Computed values

According to DFT-r2SCAN, Si migration by the vacancy mechanism in TiN [Fm-3m] (rock-salt, on Ti's site, paired with a vacancy of Ti) (remark: The lowest form has the vacancy as far from the guest as the definition allows, so they may repel, and be kept together only by the definition) has a migration barrier (in all three dimensions) of 3.73 eV and a top of the highest hop in which the guest moves of 1.52 eV.
According to RPA+ on HSE06's orbitals, migration of the Ta interstitial in corundum Al2O3 (q=+2, unpaired electrons: 1) (remark: this method missed its lab check) has a migration barrier (along [0 0 1]) of 2.95 eV.
According to CCSD(T) embedded in RPA+, Zn migration by the interstitial mechanism in ZrO2 (monoclinic, charge +2) (remark: this method missed its lab check) has a migration barrier (within the (1 0 0) plane) of 2.27 eV.
According to RPA+ on HSE06's orbitals, Hf-vacancy-assisted migration of Hf-site La in polar orthorhombic HfO2 (q=-5) (remark: The r2SCAN search in 96 sites also met a path whose top is at only about 2.7 eV; this method missed its lab check) has a migration barrier (within the (0 1 0) plane) of 3.31 eV.
According to DFT-r2SCAN, Ni-vacancy-assisted migration of Ni-site Co in fluorite-type NiSi2 (remark: The final single points moved r2SCAN's barrier by +0.30 eV, so it depends on the k-points, or on which electronic state a run finds; In r2SCAN the search met a form with two or more host atoms on other elements' sites, 2.0 eV under the path's top; The r2SCAN search in 96 sites also met a path whose top is at only about 3.0 eV) has a migration barrier (in all three dimensions) of 4.24 eV and a top of the highest hop in which the guest moves of 4.01 eV.
At the DFT-r2SCAN level, migration of the Mo interstitial in zinc-blende CdTe (q=+1, unpaired electrons: 5) (remark: this method missed its lab check) shows a migration barrier (in all three dimensions) of 0.23 eV.
At the RPA+ on r2SCAN's orbitals level, migration of the S interstitial in zinc-blende InP (q=0) shows a migration barrier (in all three dimensions) of 0.99 eV.
According to DFT-r2SCAN, migration of the Cu interstitial in tetragonal SnO (q=+1) (remark: this method missed its lab check) has a migration barrier (within the (0 0 1) plane) of 0.66 eV.
According to HSE06 on a learned potential's paths, Ba diffusion via vacancies in BaTi4O9 [Pmmn, #59] (ion charge: 2, path: the easiest) has a migration barrier of 1.28 eV.
At the RPA+ on HSE06's orbitals level, migration of the Ca interstitial in bixbyite In2O3 (q=+2) (remark: this method missed its lab check) shows a migration barrier (in all three dimensions) of 1.45 eV.
According to HSE06 on a learned potential's paths, Sc diffusion via vacancies in ScAlO3 perovskite (ion charge: 3, path: the easiest) has a migration barrier of 3.37 eV.
At the RPA+ on HSE06's orbitals level, Ag migration by the interstitial mechanism in LiTaO3 (rhombohedral, charge +2, unpaired electrons: 1) (remark: this method missed its lab check) shows a migration barrier (within the (0 0 1) plane) of 1.70 eV.
At the DFT-r2SCAN level, migration of the Ar interstitial in bulk 2H-WS2 (q=0) (remark: r2SCAN's barrier changed by -0.38 eV from the smaller supercell to the larger, so it may not be converged in the cell's size) shows a migration barrier (within the (0 0 1) plane) of 1.58 eV.
According to CCSD(T) embedded in RPA+, migration of the As interstitial in zinc-blende ZnS (q=+1) (remark: this method missed its lab check) has a migration barrier (in all three dimensions) of 0.81 eV.
According to DFT-HSE06, Ag migration by the interstitial mechanism in LaAlO3 [R-3c] (rhombohedral, charge +1) has a migration barrier (in all three dimensions) of 1.17 eV.
According to DFT-HSE06, migration of the Fe interstitial in orthorhombic YF3 (q=0, unpaired electrons: 2) (remark: The lowest form's or the saddle's largest moves, in the smaller cell and then in HSE06, add up to over 0.8 Å, so HSE06's value is less sure) has a migration barrier (along [0 1 0]) of 0.28 eV.